DFT results

r²SCAN run on NbO-type WN, (100) surface plane finished: specific surface energy = 2.2 J/m2
r2SCAN+U run on Ba3La7Cr7Ti3O30 (P1) finished: V/N = 12 Å³ per atom
r²SCAN run on Ir3Si2 (P-3m1) finished: modulus of elasticity in shear = 115 GPa, Young's modulus E = 302 GPa
r2SCAN+rVV10 run on InGaTe2 (R3m) finished: formation enthalpy = -0.4 eV/atom
HSE06 run on Cu12Zn6ZrGe5Se24 (C2) finished: formation enthalpy = -0.5 eV/atom
r²SCAN run on SrCu2O2 (I4_1/amd) finished: V/N = 15 Å³ per atom
r²SCAN run on LiHgSi3B3O12 (P-1) finished: bulk modulus = 96 GPa
r²SCAN run on V2AlB8 (C2/m) finished: density ρ = 4.14 g/cc, energy relative to the most stable decomposition products = 82 meV/atom, crystal binding energy relative to isolated atoms = 6.04 eV/atom, density of states at the Fermi level = 0.19 per eV per atom
r²SCAN run on TmAl2Ge2 (P4/nmm), (102) surface (remark: perhaps lowered by a distortion) finished: specific surface energy = 0.5 J/m2
r²SCAN run on TlV3S6 (Cm) finished: maximum local magnetic moment = 1.42 μ_B, spin polarization ratio at the Fermi energy (absolute value) = 0.00 %
r2SCAN+rVV10 run on Sr3GeO (Pnma), (100) surface finished: specific surface energy = 0.8 J/m2
the study of a defect (r2SCAN, along one configuration coordinate) run on AgInSiSe4 (I-4), Ga_{Si} finished: defect luminescence FWHM at 300 K = 0.27 eV, HR factor of the defect = 10.2